DFT results

With r²SCAN+rVV10, we obtain for CaZr4(PO4)6 (space group R-3) a magnetic moment of 0.0 Bohr magnetons per atom.
Calculations on BiWO2 (space group P2/c) with r2SCAN (remark: the magnetic order is undecided) yield a max. atomic moment of 0.61 Bohr magnetons, a magnetisation μ_0M of 0.00 T and an unsigned degree of spin polarisation at E_F of 0.00 %.
With r²SCANh, we obtain for Cd8ZnBe7O16 (space group I-4) a formation energy of -1.9 eV/atom.
With r2SCAN, we obtain for LaRu2Ge2 (space group I4/mmm) a ρ of 8.58 g/cm3, a decomposition energy (negative if stable) of -129 meV per atom, a cohesive energy of 5.59 eV/atom and an electronic density of states at the Fermi level N(E_F) of 0.38 per eV per atom.
With r2SCAN, we obtain for RhGe63 (space group P-43m, cubic) a formation energy of 0.0 eV/atom.
Calculations on Sc6Sb5Te (space group C2/m, monoclinic) with r²SCAN+rVV10 yield a crystal elongation from the Wulff construction of 1, a Wulff shape flatness of 1.001, a surface energy weighted by Wulff facet area fractions of 0.70 J m⁻², a 5 nm particle formation energy of -1.026 eV/atom and a particle sphericity from the Wulff construction of 0.81.
Calculations on Sc3SbSe2 (space group R-3m, rhombohedral) with r2SCAN yield a surface energy weighted by Wulff facet area fractions of 0.759 J m⁻², a relative area of the most exposed facet family in the Wulff construction of 54 %, a Wulff shape flatness of 1, a crystal elongation from the Wulff construction of 1.28, a particle sphericity from the Wulff construction of 0.90 and a 5 nm particle formation energy of -1.422 eV/atom.
Calculations on BaBi2Ta2O9 (space group Fmm2, orthorhombic) (ion: O, by: vacancy, directions: 1) with r²SCAN (on a learned potential's structures, which DFT didn't relax again where its forces were small, with any size correction from that potential's own relaxations) (remark: here with no correction for the supercell's size) yield a migration energy for vacancy-mediated O diffusion along the most favorable pathway of 0.43 eV.
Calculations on NiAuBi2 (space group P-3m1, trigonal) with r²SCAN+rVV10 yield a modulus of elasticity in shear of 28 GPa and a Young's modulus of 76 GPa.
Calculations on MgZn3S4 (space group P-43m, cubic) with DD-RSH-CAM with spin-orbit coupling yield an offset of the lowest direct gap above the band gap calculated with DD-RSH-CAM of 0.00 eV.
Calculations on MgHgSeS (space group R3m, rhombohedral) with HSE06 yield a calculated band gap of 1.2 eV.
Calculations on LaSm3Fe4O12 (space group Pm, monoclinic) with r²SCAN+U yield a formation energy of -2.8 eV/atom.